Computed values

crystal	symmetry	case	functional	remark	result
θ-Al2O3	C2/m, no. 12	O vacancy neighboring a substitutional Ga impurity at the Al site, lowest formation energy configuration for each q	HSE06	the supercell may bias an open shell's anisotropy; not checked against measurements	lowest principal value of the elastic dipole (positive if it expands the crystal) (charge -1, Fermi level at the valence band top) -3.1 eV; middle principal value of the elastic dipole (positive if it expands the crystal) (charge -1, Fermi level at the valence band top) 5.6 eV; highest principal value of the elastic dipole (positive if it expands the crystal) (charge -1, Fermi level at the valence band top) 8.2 eV
bare SrO-terminated tetragonal SrTiO3(001) after adsorption of 9.9 HF per nm²	-	1.21 nm^2 surface supercell	r2SCAN+rVV10	a rebuilt layer, which a real surface needn't reach; from a provisional projection	mean ICOHP of the intact back bonds to Sr before the modification (lifted surface O bonded to 2 H of the added atoms) -0.74 eV; mean ICOHP of the intact back bonds to Sr after the modification (lifted surface O bonded to 2 H of the added atoms) -0.75 eV
Cl diffusion along the Σ11 (113)[1-10] symmetric tilt grain boundary in fcc Cu	-	-	r2SCAN	this method missed its lab check	energy of the substitutional Cl above the most stable state of Cl there 0.00 eV; energy of the pair of substitutional Cl and a vacancy on Cu sites above the most stable state of Cl there 0.15 eV; energy of the Cl interstitial or interstitialcy above the most stable state of Cl there 1.37 eV
In-Ga-Zn oxide (amorphous, 3:1:2 metal atomic ratio)	-	Ga atom (bonded to 4 O; 3.33 Å from the defect) at an O vacancy holding one H (charge -1; as H on metal; the missing O was bonded to 1 In, 1 Ga and 2 Zn; nearest metals Ga at 2.0 Å, Zn at 2.1 Å, Zn at 2.1 Å, In at 2.5 Å and Ga at 3.3 Å)	r2SCAN	such values missed their lab check; a learned potential made the glass; it may ionize in a larger cell; metals trap two of the electrons, and in HSE06 such forms are almost never as stable as charge +1	quadrupole coupling C_Q of ⁷¹Ga 8.3 MHz; field-gradient asymmetry η 0.72
hydrogen-passivated Si(100)-2×1 surface with a single H on every dimer atom	-	Cl atom (in Cl2OV; bonded to V; one of 2 alike) of the adsorbed product of the step Si-H* + VOCl3 → Si-VOCl2* + HCl, adsorbed at an areal density of 0.85/nm²	r2SCAN+rVV10	the product may have lower forms	bond length Cl-V 2.15 Å; height above the adsorbate-free surface's top heavy atom 2.7 Å
GeO2 glass	-	one HF molecule, one amorphous cell, at the diffusion path's bottleneck, nearest atom 3.02 Å from its center in the gas-free matrix, minimum penetrant–matrix distance H–O 2.35 Å	r2SCAN+rVV10	not checked against measurements; a learned potential made the glass; a lower path may be missing	barrier to permeation (highest point of the easiest path through the glass, relative to the free gas) -0.29 eV; barrier to diffusion (highest point of the easiest path through the glass, relative to the lowest site) 0.41 eV; zero-point correction to the barrier to permeation 0.03 eV
zinc-blende GaAs	F-43m, no. 216	As vacancy neighboring a substitutional S impurity at the As site, lowest-energy structure on the migration pathway	HSE06	a rival form or path lies close; the same calculation in r2SCAN missed its lab check	relaxation volume (charge -2, Fermi level at the valence band top) -9.9 Å³; relaxation volume (charge -2, Fermi level at the conduction band bottom) -47.4 Å³
bare TiN(100)	-	C atom (in C4H10Al; bonded to 2 H, C and Al; one of 2 alike) of the adsorbed product of the step AlEt3 → AlEt2* + Et*, coverage 0.86 per nm²	RPBE ΔSCF on r2SCAN+rVV10 geometries	its lab check passed, but had no case like this; the product may have lower forms	core-level C 1s binding energy (from the Fermi level, calibrated to one measured line) 284.35 eV
α-cristobalite SiO2(101) with 4.9 single silanols per nm²	-	band of the bend of CH bonded to two C and Hf (the highest in wavenumber of 4 such; 2 modes per cell) at the reacting site after the step O-H* + Hf(MeCp)2Me(OMe) → O-Hf(MeCp)2Me* + MeOH, 1.6 nm² cell	PBEsol	not checked against measurements; the product may have lower forms; rough, from few k-points	infrared intensity (per cell, summed over both in-plane directions) 4.3 km/mol
gas-phase dissociative ionization e⁻ + Hf(NiPr2)(OMe)3 → Hf(OMe)3⁺ + NiPr2 + 2 e⁻	-	-	r2SCAN-D4//ωB97X-D3(BJ)	not checked against measurements	thermochemical threshold energy at 0 K 9.69 eV
hydroxylated m-HfO2(-111) with 2.3 terminal and 2.3 bridging OH groups per nm²	-	band of the bend of OH bonded to two Hf (the highest in wavenumber of 4 such; one mode per cell) at the reacting site after the step O-H* + SiCl4 → O-SiCl3* + HCl, supercell cross-section 1.3 nm²	PBEsol	not checked against measurements; the product may have lower forms; rough, from few k-points	infrared intensity (per cell, summed over both in-plane directions) 110 km/mol
second transition state in the aqueous cleavage of the Si-N bond of SiCl(OH)2-NHSiH3 (a cluster model of nitride with leftover Cl) by HF2⁻	-	3 further explicit waters, etchant at 1 mol/L, associative path; at this point: Si-N breaks	ωB97M-V/SMD//B3LYP-D4	-	Si-N Wiberg bond order (bond to the leaving group) 0.22; intrinsic atomic orbital charge on the central Si 1.79 e; intrinsic atomic orbital charge on the leaving N -0.97 e
Si4O5N2 glass	-	reaction Si-O + H2 → Si-H + H-O of one molecule with one Si-O bond, one site chosen for a low TS energy: bond length 1.69 Å, Si under attack bound to 3 N and 1 O, departing O bound to 2 Si, ∠Si–O–Si = 94°	rev-vdW-DF2 on r2SCAN+rVV10 geometries	the same calculation in r2SCAN+rVV10 missed its lab check on reaction energies; a learned potential made the glass	reaction energy (from the free gas and the empty glass, negative if favourable) -0.04 eV
Ca-doped antipolar orthorhombic Pbca Hf0.75Zr0.25O2 with 3.12% Ca on the cation sites and 1.56% charge-compensating O vacancies on the O sites	-	fully relaxed Hf23Zr8CaO63 supercell, one special quasi-random structure	r2SCAN+rVV10	-	effective coordination number of O 3.4; mean bond length of O 2.135 Å
bixbyite-structured In2O3 (111) surface without adsorbates	-	etch step *OH + *OH → *O + H2O(g) (H2O forming from OH and a neighbouring OH; once the site has reacted with 2 HBr), supercell cross-section 1.78 nm²	transition-state theory on r2SCAN+rVV10	not checked against measurements; the initial surface may have a lower form; the products lie above the transition state	log10 of the rate constant of crossing the barrier in s⁻¹ (25 °C) -11.7; log10 of the rate constant of crossing the barrier in s⁻¹ (250 °C) -1.1; log10 of the rate constant of crossing the barrier in s⁻¹ (600 °C) 4.5
H-terminated Si0.5Ge0.5(100)-(2×1) with one H per dimer atom	-	etch step (*Ge)2(*SiH)Ge• + XeF2(g) → (*Ge)2(*SiH)GeF + XeF(g) (the dangling bond taking F from XeF2), supercell cross-section 1.22 nm²	r2SCAN+rVV10	its k-points omit Γ, so the gap may be too wide; one random arrangement of the alloy	highest occupied level of the slab (before the step, relative to vacuum) -4.99 eV; lowest unoccupied level of the slab (before the step, relative to vacuum) -4.10 eV